Simulation summary

When a (11-1)-oriented Rb2SiS3 surface (space group C2/m, no. 12) is calculated with G0W0@r2SCAN, with the vacuum from r2SCAN (remark: about 0.8 eV more on a face of like energy), the electron affinity from one-shot GW is 0.81 eV and the IP (G0W0, most stable surface) is 5.96 eV.

When a (110) slab of zinc tantalum oxide (Zn3Ta2O8) (space group C2/c, no. 15) is calculated with band alignment in G0W0 (on r2SCAN's bands), the electron affinity from one-shot GW is 3.04 eV.

When a (110)-oriented zinc-blende BePo surface is calculated with band alignment in G0W0 (on r2SCAN's bands), the electron affinity from one-shot GW is 3.06 eV, the G0W0 hole injection barrier from rutile TiO2 is -2.49 eV, the minimum band offset relative to rutile TiO2 (G0W0) is -2.49 eV and the G0W0 conduction band offset at the most stable surface relative to rutile TiO2 is 1.73 eV.

We ran band alignment in G0W0 (on r2SCAN's bands) on a (101)-oriented Cd3SiO5 surface (space group P4/nmm, no. 129) and found that its electron affinity from one-shot GW is 4.52 eV, its CBM energy above the H⁺/H₂ redox level at pH 7 (G₀W₀) is -0.50 eV, its O₂/H₂O redox energy at pH 7 relative to the G0W0 quasiparticle VBM is 2.16 eV and its lower of the G0W0 driving forces for HER and OER on the most stable facet at pH 7 is -0.50 eV.